First-principles data

We ran r2SCAN+SOC on ordered Ta0.5Nb0.5TiAl2 in #139 (remark: doubtful: it includes the strain energy of another functional's geometry) and found that its ΔH_mix relative to TiNbAl2 (P4/mmm) and TaTiAl2 (P4/mmm) is 1.577 meV atom⁻¹.